{"compound": "TiPd5P", "space_group": "P4/mmm", "method": "TPSS", "theoretical band gap [eV]": 0.00}
{"compound": "Ti2Pt", "space_group": "I4/mmm", "method": "DFT-PBEsol", "density of states within about 0.2 eV of the Fermi level [states/eV per atom]": 0.602, "mean Fermi velocity [10⁵ m/s]": 4.672, "shear modulus (Hill average) [GPa]": 79.19, "Young's modulus (Hill average) [GPa]": 206.7, "elastic constant C11 [GPa]": 259.5, "elastic constant C12 [GPa]": 145.1}
{"compound": "KMg2GaO4", "space_group": "I-42m", "method": "DFT-HSE06", "theoretical band gap [eV]": 4.48}
{"compound": "AcLaTl2Se2S2", "space_group": "P2/m", "system": "+1.5% shear strain between [010] and [100]", "method": "r2SCAN+SOC", "theoretical smallest direct gap [eV]": 2.297}